Task: estimate the DFT (PBEsol) result for orthorhombic MgZnSnO4 [Imma, orthorhombic] (ε_biax = +2.4% in the (001) plane).
Answer: unit-cell parameter a 6.228 Å, lattice constant b 6.256 Å, c-axis length 8.306 Å, ρ 5.591 g/cm^3, average nearest-neighbour interatomic distance 2.011 Å and d_min(Zn–first shell) 2.075 Å

Q: What does DFT (PBE) give for orthorhombic RuWO5 [Amm2, orthorhombic]?
A: The unit-cell parameter a is 3.762 Å, the lattice constant b is 3.945 Å, the c-axis length is 12.43 Å, the ρ is 6.567 g/cm^3 and the average nearest-neighbour interatomic distance is 1.896 Å.

Q: What does DFT (PBE) give for trigonal Ti2V3MoN6 [P3m1, trigonal] (at 15 GPa)?
A: The unit-cell parameter a is 2.901 Å, the c-axis length is 14.54 Å, the ρ is 6.715 g/cm^3, the average nearest-neighbour interatomic distance is 2.050 Å, the d_min(V–first shell) is 2.005 Å and the longest V–X distance (X = first-shell neighbor) is 2.074 Å.

Task: estimate the DFT-LDA result for tetragonal CrCoAs [P4/nmm, tetragonal] (ε_biax = +1.5% in the (001) plane).
Answer: unit-cell parameter a 3.566 Å, c-axis length 5.786 Å, ρ 8.388 g/cm^3, average nearest-neighbour interatomic distance 2.340 Å, d_min(As–first shell) 2.333 Å and longest As–X distance (X = first-shell neighbor) 2.557 Å